First-principles data

Calculations on Ru on Ga's site in wurtzite GaN (P63mc) (charge -1, spin 2, about Cs symmetry, nucleus: Ga with 4 N at 1.91 to 1.96 Å, 3.22 Å from the atom with the most spin, mean of 4 alike) with r2SCAN on HSE06 geometries (remark: the ground state is unsure; the isotropic part lacks core polarization; in a test radical the isotropic part was over 25% off the all-electron value) yield an A<sub>iso</sub>(⁶⁹Ga) of 14.7 MHz and a ⁶⁹Ga anisotropic hyperfine parameter b (A∥ = a + 2b) of 0.93 MHz.
Calculations on the fluorine–magnesium complex (F<sub>O</sub>–Mg<sub>Ga</sub>) in monoclinic gallia (charge +1, spin 1/2, on the O site with 3 Ga at a mean 1.91 Å and the Ga site with 6 O at a mean 2.00 Å, about C1 symmetry, nucleus: Ga with 4 O at 1.80 to 1.92 Å, 1.92 Å from the atom with the most spin) with hybrid DFT (HSE06) (remark: the isotropic part lacks core polarization) yield an A<sub>iso</sub>(⁶⁹Ga) of -76.3 MHz and a ⁶⁹Ga anisotropic hyperfine parameter b (A∥ = a + 2b) of 2.21 MHz.